First-principles data

- NaLi2AgI4 in I-42m, uniaxial strain ε = -3% along [110]: r²SCAN average transverse strain 1.119 %
- 2H-SnS2 in P-3m1, -1% uniaxial strain along [1-100]: r2SCAN+D3(BJ) average transverse strain 0.278 %
- Sr2Ca2SbBiO in I4mm, uniaxial strain ε = +2% along [001]: r²SCAN average transverse strain -0.348 %
- Sc2InGaO6 in P-3m1, uniaxial strain ε = -3% along [0001]: HSE06 average transverse strain 0.619 %
- CdZnS2 in P-4m2, +0.8% uniaxial strain along [001]: r²SCAN average transverse strain -0.339 %
- Sr4Sc4In3Ga in I4mm, uniaxial strain ε = +2% along [110]: PBEsol average transverse strain -0.497 %
- B2PAs in I-42d, uniaxial strain ε = -4.5% along [110]: r²SCAN average transverse strain 0.513 %
- TlInSeCl6 in I-4, uniaxial strain ε = -1.6% along [001]: r²SCAN average transverse strain 0.574 %
- W3MoSe2Te6 in P3m1, uniaxial strain ε = -1.2% along [1-100]: r2SCAN+rVV10 average transverse strain 0.232 %
- MgSc2Pd3 in P4/mmm, uniaxial strain ε = +2.4% along [110]: r²SCAN average transverse strain -0.752 %
- SiGe9 in I-4m2, uniaxial strain ε = -0.8% along [110]: HSE06 average transverse strain 0.209 %
- HgZn4Te5 in R3m, uniaxial strain ε = -1.5% along [1-100]: HSE06 average transverse strain 0.431 %
- Hf3Se2 in I4/mmm, uniaxial strain ε = +1.5% along [110]: r2SCAN+D3(BJ) average transverse strain -0.385 %
- K2BaSnI6 in R3, uniaxial strain ε = -1.6% along [11-20]: HSE06 average transverse strain 0.649 %
- beta-BeO, uniaxial strain ε = -2% along [110]: HSE06 average transverse strain 0.384 %
- Ga7AlS8 in P3m1, uniaxial strain ε = -0.5% along [11-20]: r2SCAN+D3(BJ) average transverse strain 0.111 %